According to DFT-PBEsol, the band of the bend of OH bonded to Sn (the lower in wavenumber of 2 such; 2 modes per cell) at the reacting site before the step Sn-O-H* + HfCl4 → Sn-O-HfCl3* + HCl (earlier: SnCl4 binds at O-H and loses Cl as HCl, then H2O replaces the grafted group's Cl with OH, releasing HCl (three times)) on α-cristobalite SiO2(101) with 4.9 single silanols per nm² (1.6 nm² cell) (remark: not checked against measurements; rough, from few k-points) has an infrared band strength per cell, summed over the two in-plane axes of 95 km/mol.
According to transition-state theory with Eckart tunneling on ωB97M-V//ωB97X-D3(BJ), the gas-phase addition MoO2(acac)2 + Si2H6 → MoO(SiH3O)(SiH3)(acac)2 (acac: acetylacetonate) (remark: not checked against measurements; a lower saddle may exist; may be far slower at low pressure) has a decadic logarithm of the reaction rate constant in cm³ per molecule per second at 100 °C in the high-pressure limit of -39.7, a decadic logarithm of the reaction rate constant in cm³ per molecule per second at 200 °C in the high-pressure limit of -34.7, a decadic logarithm of the reaction rate constant in cm³ per molecule per second at 300 °C in the high-pressure limit of -31.4 and a decadic logarithm of the reaction rate constant in cm³ per molecule per second at 400 °C in the high-pressure limit of -29.0.
At the RPBE level, NbN (Fm-3m) (in compression along [111], other stresses relaxed) (remark: in r2SCAN the structure is unstable, or nearly so, even before it's strained) shows a σ_true (compression positive) at compressive strain ε = 0.8% of 1.44 GPa, a σ_true (compression positive) at compressive strain ε = 2% of 3.87 GPa, a σ_true (compression positive) at compressive strain ε = 4% of 9.13 GPa, a σ_true (compression positive) at compressive strain ε = 6% of 15.1 GPa, a σ_true (compression positive) at compressive strain ε = 8% of 20.5 GPa and a σ_true (compression positive) at compressive strain ε = 10% of 25.6 GPa.
At the PBE0-D3(BJ)/SMD//B3LYP-D4 level, the aqueous cleavage of the Si-N bond of Si(NHSiH3)3-NH2 (a cluster model of silicon nitride) by water (helped by HF) (3 further explicit waters, etchant at 1 mol/L, associative path) (remark: this method missed its lab check; the change with temperature is unreliable; another of the molecules may react from a side branch more easily; ωB97M-V's Si-N barriers are far below those from measured etch rates) shows a log10 of the per-bond transition state theory rate in s⁻¹ at 80 °C in 1 M etchant of 4.7.
At the r²SCAN on HSE06 geometries level, Al on Zn's site next to Li on Zn's site in InGaZnO4 (P2/m) (Ga and Zn ordered in rows, charge +1, spin 1/2, about C1 symmetry) shows a spin population summed over all Al atoms of 0.00 electrons, a spin population summed over all Ga atoms of -0.02 electrons, a spin population summed over all In atoms of 0.00 electrons, a spin population summed over all Li atoms of -0.01 electrons, a spin population summed over all O atoms of 1.01 electrons and a spin population summed over all Zn atoms of 0.01 electrons.
According to RPBE-D3//r²SCAN+rVV10, hexafluorobutadiene adsorbed on aminated monoclinic HfO2(001), with 3.8 bridging NH2 and 3.8 bridging OH per nm² (adsorbed as the whole molecule, 0.95 per square nanometre) (remark: not checked against measurements; the surface is metastable, as it has a lower form; at best metastable, as a reacted form is lower in r2SCAN+rVV10) has an adsorption energy, defined as E(adsorbate/surface) − E(surface) − E(free adsorbate) of -0.39 eV.
At the rev-vdW-DF2 level, SiH4/CO-covered tetragonal MoSi2(112) (Si-terminated, 9.7 CO/nm²) (slab cell with a surface area of 1.24 nm²) (remark: the surface itself rearranges; an adsorbed state may be short-lived; the layer has a lower arrangement that the search missed; may include a further rebuilding of the surface) shows a Bader charge on the adsorbate (net) of 0.05 e, a work function shift upon adsorption of -0.18 eV and a highest adsorbate normal-mode frequency (harmonic approximation) of 2213 cm-1.
At the LAK on r²SCAN geometries level, calcium-doped InAs (F-43m) with a dopant concentration of 2.8×10²⁰ atoms/cm³ (1.56% of the indium replaced) (periodic doping, neutral charge state, lattice vectors held at pristine r2SCAN+rVV10 values, SOC off) (remark: not checked against measurements) shows a VBM shift upon doping, with host-core alignment of 0.016 eV, a Bloch spectral weight of the VB edge of 97 %, a fraction of the valence band edge state on calcium of 1.1 %, a conduction-band shift ΔEc relative to the undoped crystal, aligned at the host cores of 0.054 eV, an unfolded weight at the conduction band edge Ec of 96 % and a Ca share of the CB edge of 0.1 %.
At the DFT-r2SCAN level, an In atom (bonded to 6 O; 3.74 Å from the defect) at interstitial H (charge -1; as a hydroxyl; nearest metals Ga at 2.3 Å, In at 2.7 Å, Zn at 2.7 Å, In at 2.9 Å and In at 3.0 Å) in amorphous In-Ga-Zn-O (In:Ga:Zn = 2:1:3) (remark: such values missed their lab check, which had only other elements; a learned potential made the glass; the structure isn't a minimum in HSE06; it may ionize in a larger cell; metals trap two of the electrons, and in HSE06 such forms are almost never as stable as charge +1) shows a ¹¹⁵In C_Q of 213 MHz and an electric field gradient asymmetry parameter of 0.68.
According to HSE06+D3(BJ), S substituting for O near the interface of amorphous HfO2 on single-layer MoS2 (z = 1.2 Å into a-HfO2 (z = 0 at interface 1), bonding neighbors: 3 Hf) (remark: one site in one model) has a net magnetic moment (spin only) in charge state +6 of 0.00 μB, a S–O bond length, the shortest bond of the S atom, in charge state +6 of 1.475 Å and an IAO partial charge on S (charge state +6) of 1.45 e.
At the r²SCAN+rVV10 level, a gain peak (mostly the antisymmetric B-H stretch of BH3 bonded to Si) in the infrared difference spectrum (after less before, reacting groups only, field normal to the surface, 20 cm-1 line width) of the step B2H6(g) → BH3* + BH3(g) (at two neighbouring top atoms (bare Si and bare Si)) on H-terminated Si(111) (apart from the reaction site) (1.2 nm² per periodic cell) (remark: the product may have lower forms) shows an ω_harm of 2501 cm-1.
At the transition-state theory with Eckart tunneling on r²SCAN-D4//ωB97X-D3(BJ) level, the bimolecular gas-phase exchange ZnCl2 + SiH(CH3)3 → ZnHCl + SiCl(CH3)3 (remark: not checked against measurements) shows a decadic logarithm of the reaction rate constant in cm³ per molecule per second at 100 °C in the high-pressure limit of -23.0, a decadic logarithm of the reaction rate constant in cm³ per molecule per second at 200 °C in the high-pressure limit of -21.0, a decadic logarithm of the reaction rate constant in cm³ per molecule per second at 300 °C in the high-pressure limit of -19.7 and a decadic logarithm of the reaction rate constant in cm³ per molecule per second at 400 °C in the high-pressure limit of -18.7.
At the PBEsol + Kubo-Greenwood level, randomly placed I atoms on Ru sites in Ru (P63/mmc) (6.2 per 100 lattice sites, atoms at rest, averaged over directions) shows a residual electrical resistivity of 56.9 μΩ-cm and a ρ_res/c (c = defect concentration) of 9.1 μΩ cm per % of sites.
According to PBEsol at r²SCAN's lattice, the silicon-fluorine pair (SiY–FO) in cubic Y2O3 (charge 0, C1 symmetry, local vibrational mode: the 3rd highest of 3) (remark: its lab check passed, but had no case like this) has a harmonic vibrational wavenumber of 671 cm-1.
At the r²SCAN+rVV10//rev-vdW-DF2 level, the reaction Rh(acac)(CO)2* + O* → Rh(acac)(CO)* + CO2* on Rh(100) (acac: acetylacetonate) (remark: this method puts whole depositions too far uphill) shows a ΔE_rxn (species adsorbed separately) of 0.61 eV.
According to LAK on r²SCAN geometries, an O atom (bonded to 3 In and 1 Zn; 2.73 Å from the defect) at an O vacancy holding one H (charge -1; as H on metal; the missing O was bonded to 3 In and 1 Zn; nearest metals In at 2.2 Å, In at 2.2 Å, Zn at 2.3 Å, In at 2.3 Å and In at 3.1 Å) in amorphous In-Zn oxide (In:Zn = 1:2) (remark: such values missed their lab check; a learned potential made the glass; it may ionize in a larger cell; metals trap two of the electrons, and in HSE06 such forms are almost never as stable as charge +1) has a ¹⁷O quadrupole coupling constant (C_Q) of -1.52 MHz.
At the r²SCAN+rVV10 level, a short-circuited Rh(111)/Hf0.5Zr0.5O2(111)/Rh(111) capacitor with the film in the ferroelectric Pca2_1 phase (6 cation planes thick, ordered alloy, fcc Rh strained to fit the film, abrupt single-domain model, polarization counted from cubic fluorite, with 1 O removed for each outermost cation at its top interface, polarized away from the top interface, at the interface that the polarization points away from) (remark: not checked against measurements) shows an O(film)–Rh(electrode) contacts per unit interface area of 2.2 per nm², a min. contact length (film O to electrode Rh) of 2.25 Å, an average length of interfacial contacts between O atoms of the film and Rh atoms of the electrode of 2.25 Å, a Hf(film)–Rh(electrode) contacts per unit interface area of 19.9 per nm², a min. contact length (film Hf to electrode Rh) of 2.49 Å and an average length of interfacial contacts between Hf atoms of the film and Rh atoms of the electrode of 3.05 Å.
According to DD-RSH-CAM, a calcium-for-tin substitution (CaSn) in rutile SnO2 (No. 136) (remark: this charge state isn't settled) has a Ca–O nearest-neighbour bond length for charge +1 of 2.11 Å and a magnitude of the Ca displacement from its lattice site for defect charge +1 of 0.14 Å.
According to r²SCAN with HSE06 band edges, a cerium-for-zinc substitution (CeZn) in ordered Mg0.5Zn0.5O (No. 26) (ordered alloy, under the most favorable growth conditions for the defect, Δμ_Ce = -4.6 eV and Δμ_Zn = 0 eV relative to the elemental phases) (remark: the host itself is unstable; the chemical potentials are unsure; an unsure finite-size correction; not checked against measurements) has a formation energy at the VBM for charge state +2 of -3.31 eV and a formation energy (EF = Eg/2) of 0.55 eV.
At the DFT-HSE06 level, a cobalt-for-lanthanum substitution (CoLa) in hexagonal La2O3 (No. 164) (spin-polarized, total moment 3 μB at charge state -1 and 2 μB at charge state -2, not the lowest-energy structure but a metastable one at charge state -2) (remark: it has rearranged away from the named sites) shows a mass-weighted displacement ΔQ between charge states -1 and -2 of 6.98 amu^½ Å and a maximum ionic displacement between the -1 and -2 charge states of 0.78 Å.
According to DFT-r2SCAN, La migration by the vacancy mechanism in Ni3Si (Pm-3m) (on Ni's site, paired with a vacancy of Ni) has a net Bader charge of the La atom in the transition state of 0.95 e, a magnetic moment of La at the transition state of 0 μB, a V_rel (saddle point) of 18.3 Å^3, a shortest La–Ni separation in the transition-state geometry of 2.25 Å and a shortest La–Si separation in the transition-state geometry of 2.84 Å.
According to DFT-r2SCAN, Nb impurity in Ru2Al3 (No. 139) (element-rich limits at μi = μi(pure element) or where a vacancy formation energy reaches zero, other compounds neglected) (remark: this method missed its lab check; this route is in doubt) has an activation energy for Ru-vacancy-mediated diffusion at equilibrium under Ru-rich conditions, referenced to the most stable site of 8.54 eV, an activation energy for Al-vacancy-mediated diffusion at equilibrium under Ru-rich conditions, referenced to the most stable site of 3.28 eV, an activation energy for Ru-vacancy-mediated diffusion at equilibrium under Al-rich conditions, referenced to the most stable site of 3.65 eV and an activation energy for Al-vacancy-mediated diffusion at equilibrium under Al-rich conditions, referenced to the most stable site of 4.77 eV.
According to r²SCAN with semicore states, an O atom (bonded to 4 In at 2.15 to 2.23 Å) in amorphous ternary oxide containing indium and zinc in a mole ratio of 5 to 1 (defect-free, melt-quenched sample 3) (remark: such values missed their lab check; a learned potential made the glass) has a ¹⁷O quadrupole coupling constant (C_Q) of -2.76 MHz.
According to TASK on r²SCAN geometries, SiGe (F-43m) with V on 3.12% of the Ge sites (7.3×10²⁰ cm⁻³) (ordered alloy, periodic array of neutral dopants, at the undoped r2SCAN lattice, no spin-orbit coupling) (remark: the same calculation in HSE06 missed its lab check) has a rigid-band m*_opt of the dopant-free host at matched hole concentration of 0.293 mₑ and an unscreened ħω_p (undoped host, rigid bands, same hole concentration) of 1.86 eV.
At the r²SCAN+rVV10 level, the reaction Hf* + 4 F* + 2 Zn(C2H5)2(g) → Hf vacancy + HfF2(C2H5)2(g) + 2 ZnF(C2H5)(g) at a top Hf atom (originally bonded to 6 F) on amorphous HfOF2 (1.39 nm² cell) (remark: this method missed its lab check on which materials etch; one site of one small amorphous model) shows a net reaction energy per atom removed of 5.17 eV.
At the PBEsol on rescaled r²SCAN geometries level, a freestanding 1.74-nm-thick (110)-oriented thin film of TaC (No. 225) (11-layer slab at 300 K, current in the [001] direction) (remark: not checked against measurements) shows a conductance per unit width in the ballistic limit (Fermi energy shifted by -0.2 eV) of 17.5 G₀/nm, a conductance per unit width in the ballistic limit (Fermi energy shifted by -0.1 eV) of 17.8 G₀/nm, a conductance per unit width in the ballistic limit (Fermi energy shifted by +0.1 eV) of 18.1 G₀/nm and a conductance per unit width in the ballistic limit (Fermi energy shifted by +0.2 eV) of 19.5 G₀/nm.
At the DFT-PBEsol level, diffusion of the pair of substitutional S and a vacancy on Si sites along the coincidence interface of tetragonal WSi2(110) with N-terminated TiN(111) (4:9 supercell match, relative rotation 0.2°, with the strain (1.2% and 0.4%) applied to TiN) (remark: the same calculation in r2SCAN missed its lab check; an idealized interface) shows an energy barrier to migration along [-111] of 2.21 eV, a migration energy barrier for the in-plane direction perpendicular to [-111] of 2.21 eV, a lowest-direction migration energy relative to bulk of 0.99 eV and a migration barrier in the easiest direction minus the bulk's, plus the segregation energy of -0.59 eV.
At the r²SCAN ΔSCF level, an O atom (of a hydroxyl; neighbours Ga at 1.88 Å (which has 5 O), Zn at 1.90 Å (4 O); H at 0.989 Å; 0.99 Å from the defect) at interstitial H (charge +1; as a hydroxyl; nearest metals Ga at 2.4 Å, Zn at 2.5 Å, Zn at 2.6 Å, Ga at 2.7 Å and Ga at 3.0 Å) in amorphous ternary oxide containing gallium and zinc in a mole ratio of 2 to 1 (remark: a learned potential made the glass; includes a lasting rearrangement of the glass; without the cell's charged background, about 0.2 eV higher per unit of positive charge) shows an oxygen 1s core-level binding energy minus its mean value in the film without defects of 0.41 eV.
According to r²SCAN+rVV10, a Si dangling bond (backed by three Si, a centre of the Pb family) near the interface of SiO2 on strained Si0.75Ge0.25(110), lattice-matched in-plane to Si (0.9 Å into the Si0.75Ge0.25 from interface 1, total charge 0, reaction: Si• + NH3 → Si-NH2 + H) (remark: one path at one site in one model; the bonds that change differ from those named; the released atom ends up bonded, not free; the products have a lower arrangement; not checked against measurements) has an energy of the transition state relative to the final state of 0.21 eV.
According to RPBE//r²SCAN+rVV10, the etch step CH3F(g) → CH3 (on 3 Re) + F (on 3 Re) (CH3F breaking its C-F bond) on clean Re(0001) (1.05 nm² slab cell) (remark: not checked against measurements) has an adsorption energy before reaction (negative if bound) of 0.18 eV and an E(product) − E(separated reactants) of -0.78 eV.
According to transition-state theory with Eckart tunneling on ωB97M-V//ωB97X-D3(BJ), the gas-phase proton-transfer reaction MoOClI3 + HI → MoOI4 + HCl (remark: this method missed its lab check on rates; part of the path wasn't followed, so the barrier may be higher) has a log10 P_rxn (per collision, T = 100 °C, high-pressure limit) of -10.9, a log10 P_rxn (per collision, T = 200 °C, high-pressure limit) of -9.6, a log10 P_rxn (per collision, T = 300 °C, high-pressure limit) of -8.8 and a log10 P_rxn (per collision, T = 400 °C, high-pressure limit) of -8.1.
At the r²SCAN molecular dynamics level, one impact of a neutral 25 eV Ar atom on β-Si3N4(0001) (6.0 NH2, 6.0 NH per nm²) after NH2 → Cl exchange at 4.0 per nm² (incidence along the surface normal, impact parameter 1.45 Å with respect to Cl at height 0.3 Å and 1.65 Å with respect to H at depth 0.8 Å, surface temperature 0 K, depth counted downward from the top host atom) (remark: one trajectory, not a mean) shows a kinetic energy of the projectile at t = 1.2 fs of 25.01 eV, a kinetic energy of the projectile at t = 7.1 fs of 24.92 eV, a kinetic energy of the projectile at t = 13 fs of 24.19 eV, a kinetic energy of the projectile at t = 19 fs of 21.23 eV, a kinetic energy of the projectile at t = 26.7 fs of 16.15 eV and a kinetic energy of the projectile at t = 33.9 fs of 13.76 eV.